{"compound": "BiAlCl6", "space_group": "P21", "method": "r2SCAN+rVV10", "magnetic moment per atom [μ_B/atom]": 0.00}